Simulation summary

| Compound | Space group | System | Method | Remark | Result |
|---|---|---|---|---|---|
| cadmium diarsenide | Pna2₁ | - | hybrid DFT (HSE06) | - | calculated smallest direct band-gap energy Eg,dir 1.66 eV |
| zincblende magnesium selenide | - | - | a thermal average over PBEsol's bands (fitted to HSE06's) | - | electron conductivity mass m*c from the HSE06 band structure 0.216 m0 |
| ordered Cd₀.₂Zn₀.₈S | I4̄ | temperature: 300 | Boltzmann equation in the hybrid HSE06 | - | average lattice thermal conductivity at room temperature (HSE06) 15.5 W/(m K); HSE06-BTE phonon thermal conductivity at room temperature, minimised over all directions 14.83 W/(m K); ratio of maximum to minimum directional lattice thermal conductivity at room temperature from the Boltzmann transport equation with HSE06 1.06; avg. phonon linewidth/frequency (300 K, BTE, HSE06) 1.59 %; relative coherence contribution to the lattice thermal conductivity at room temperature (BTE, HSE06) 1.02 % |
| YSc₂Zn₉ | R3̄m | - | DFT (r2SCAN) | - | formation energy from the elements -0.38 eV atom⁻¹ |
| FeCoAl | P3m1 | (11-20) surface | DFT (r2SCAN) | - | E_surf 2.18 J/m2 |
| ScB3O6 | Ibam | - | hybrid DFT (HSE06) | - | average volume per atom 8.9 Å^3/atom |
| Ni₃InGe₂ | P6/mmm | (112̄1) slab, no spin | DFT (r2SCAN) | - | E_surf 1.43 J/m2 |
| TaNbW | Fmm2 | - | DFT (r2SCAN) | - | formation energy from the elements -0.03 eV atom⁻¹ |
| arsenopyrite-type RuAsS | - | - | DFT (r2SCAN) | - | average volume per atom 16.2 Å^3/atom |
| Y3Ni4B4C3 | I4/mmm | - | DFT (r2SCAN) | - | formation energy from the elements -0.59 eV atom⁻¹ |
| rocksalt strontium polonide | - | - | DD-r²SCANH with spin-orbit coupling | - | calculated energy band gap 1.96 eV |
| CdBiAs | R3m | - | r²SCAN+rVV10 | - | shear elastic modulus 16 GPa; Young's modulus 44 GPa |
| alpha-CaAlF5 | C2/c | - | hybrid DFT (HSE06) | - | calculated energy band gap 9.70 eV |
| MgZn₂S₃ | Cc | temperature: 300 | Boltzmann equation in r²SCAN | - | orientationally averaged κ_lat at room temperature from r2SCAN 14.3 W/(m K); 300 K lattice thermal conductivity (LTC) in the lowest-κ direction from r2SCAN Boltzmann transport calculations 13.17 W/(m K); anisotropy factor κ_lat(max)/κ_lat(min) at room temperature from the BTE with the r2SCAN meta-GGA 1.19; r2SCAN BTE mode-averaged phonon linewidth normalized by frequency at room temperature 1.37 % |
| V₃O₂Te₄ | C2/m | (001) slab | DFT (r2SCAN) | perhaps lowered by a distortion | E_surf 0.34 J/m2 |
| Mg₂ZnTe₃ | Cc | - | DFT (r2SCAN) | - | fully quasi-harmonic mean linear thermal expansivity at room temperature computed with r2SCAN 7.0 ×10⁻⁶ K⁻¹; proportion of the positive part of the thermal expansion coefficient α at room temperature cancelled by phonons with Grüneisen parameter γ < 0, from the r2SCAN functional 31 % |
| WRe₃ | P6̄m2 | (0001) slab | DFT (r2SCAN) | - | E_surf 2.80 J/m2 |
| Li8Cd3 | R-3m | - | DFT (r2SCAN) | - | r2SCAN resistivity of a square wire of width 8 nm at room temperature, including any spin-orbit correction 31.8 μΩ·cm; electron Drude lifetime τD at room temperature from r2SCAN, with spin–orbit correction if any 6.7 fs; ρph(77 K) from Ziman's formula (r2SCAN, with any SOC correction) 3.62 μΩ·cm; plasma frequency (r2SCAN, with any SOC correction) 6.04 eV; d ln ρe-ph/dT at room temperature (r2SCAN, SOC-corrected where applicable) 0.362 % per K; resistivity anisotropy ρ_max/ρ_min (r2SCAN, with any spin-orbit correction) 1.06 |
| HfMo2O8 | C2/m | - | hybrid DFT (HSE06) | - | calculated smallest direct band-gap energy Eg,dir 4.56 eV; calculated Eg (with SOC) 4.42 eV |
| germanium diarsenide | Pbam | - | Boltzmann equation in r²SCAN+D4 | - | coherence fraction κC/(κP + κC) at room temperature from r2SCAN BTE calculations 0.00 %; average κL at room temperature (BTE, r2SCAN) 12.02 W/(m K); mode-averaged phonon linewidth normalized by frequency at room temperature in r2SCAN with van der Waals corrections 0.5 %; 300 K lattice thermal conductivity (LTC) in the lowest-κ direction from r2SCAN Boltzmann transport calculations 1.43 W/(m K); lattice thermal conductivity anisotropy κ_max/κ_min at room temperature (dispersion-corrected r2SCAN) 21.0 |
| ordered MgSiSb₁.₅P₀.₅ | C2 | (110) slab | DFT (r2SCAN) | may be polar | E_surf 0.71 J/m2 |
| Na2Sb4O11 | R-3c | - | hybrid DFT (HSE06) | - | electronic dielectric constant 3.69; lowest Γ-point optical vibrational wavenumber 80 1/cm; max. Gamma-point phonon frequency (incl. LO/TO splitting) 864 1/cm |
| pyrite-type MgSe₂ | Pa3̄ | - | r²SCAN+rVV10 | - | net magnetization 0.00 μB per atom |
| tetragonal LaOF | P4/nmm | - | r²SCAN with independent particles and HSE06's gap, at 589 nm | - | birefringence at 589 nm (if below the direct band gap) 0.046; index of refraction at λ = 589 nm (if hν is below the direct bandgap) 1.82 |